Computed values

At the PBE level, CdHgBe3Se5 (Imm2) (ε_[100] = -2.4%, uniaxial) shows an electron band mass of 0.14 m_e. According to optB88-vdW, AuSbF4 (Cmmm) has an electron band mass of 0.69 m_e. At the PBE+D4 level, tetragonal MgH2 (pressure: 4 GPa) shows an electron band mass of 0.53 m_e. At the LDA level, Ba2ZrPbO6 (P4/mmm) shows an electron band mass of 0.31 m_e. According to GLLB-SC, SrC2N2S2 (C2/c) (remark: doubtful) has an electron band mass of 1.71 m_e. At the LDA level, ordered Sn0.2Si0.8C (Imm2) (-1% equibiaxial strain in (001)) shows an electron band mass of 0.30 m_e. At the r²SCAN level, ordered Mg0.4Zn0.6O (Imm2) (+1.5% equibiaxial strain in (010)) shows an electron band mass of 0.27 m_e. According to r²SCAN, BaCaTi2O6 (P4/mmm) (at 4 GPa) has an electron band mass of 0.61 m_e. According to rev-vdW-DF2, MoSeTe (P-6m2) (+0.75% biaxial strain in the (0001) plane) (remark: doubtful: the gap is so narrow that the bands may be inverted) has an electron band mass of 0.67 m_e. At the PBEsol level, Ga5AlN6 (Cm) (+0.8% equibiaxial strain in (010)) shows an electron band mass of 0.18 m_e. According to PBEsol, Mg5ZnS6 (C2/m) (ε_[100] = +2%, uniaxial) has an electron band mass of 0.38 m_e. At the PBEsol level, In2BAlN4 (I-4) (+2% biaxial strain in the (001) plane) shows an electron band mass of 0.20 m_e.